compound & symmetry & case & method & result & experiment \\
\hline
SiCoGe & Pnma, orthorhombic & - & MACE-MPA-0 (machine-learned potential) & frequency of the lowest Γ-point optical mode (negative values denote imaginary frequencies) 61.90 cm^-1 & - \\
SrRh2SiGe & Cm & - & vdW-DF-cx & electronic density of states near the Fermi level (within about 0.4 eV) 0.354 states/eV per atom & - \\
ThMn2Si2 & I4/mmm, tetragonal & ↑↑↓ spin order & DFT-PBEsol & electronic density of states near the Fermi level (within about 0.4 eV) 0.656 states/eV per atom; spin polarization near EF -8.16 %; max. atomic spin moment ms 1.654 Bohr magnetons; relative total energy (ferromagnetic start = 0) -17.37 meV per Mn atom & ThMn2Si2 (tetragonal, I4/mmm): ordered moment 1.75 μB (for Mn) \\
ordered SrTe0.75S0.25 & Pm-3m, cubic & -1% strain applied along the [001] axis & DFT (LDA) & E(ε) − E(0) 1.250 meV per atom; σ_uniaxial (tensile > 0) -1.068 GPa & - \\
Cr3WTi2C6 & C2/m, monoclinic & -4.5% [010] uniaxial strain, lateral dimensions fixed & BEEF-vdW & electronic density of states near the Fermi level (within about 0.4 eV) 0.572 states/eV per atom; spin polarization near EF 32.32 %; max. atomic spin moment ms 1.457 Bohr magnetons & - \\
LuScCu2Si2 & P-6m2, hexagonal & - & DFT-PBEsol & V/N 16 Å³/atom & - \\
NbS & P-6m2, hexagonal & +1.5% [1-100] uniaxial strain, lateral dimensions fixed & DFT-HSE06 & calculated band gap Eg 0.0 eV & - \\
Ru6Pt6CuNi3 & Fmm2, orthorhombic & - & BEEF-vdW & electronic density of states near the Fermi level (within about 0.4 eV) 1.362 states/eV per atom & - \\
LaRuPbSi & P21/m, monoclinic & - & MACE-MPA-0 (machine-learned potential) & E_f -0.6 eV per atom & - \\
CV2 & P-3m1, trigonal & - & AM05 & electronic density of states near the Fermi level (within about 0.2 eV) 0.562 states/eV per atom; mean carrier speed at the Fermi energy 2.132 10⁵ m/s & - \\
Ag8Ge & I4/mmm, tetragonal & - & r2SCAN+rVV10 & V/N 17 Å³/atom & - \\
In5BAs4Sb2 & P3m1, trigonal & - & DFT-PBEsol & frequency of the lowest Γ-point optical mode (negative values denote imaginary frequencies) 24.22 cm^-1 & - \\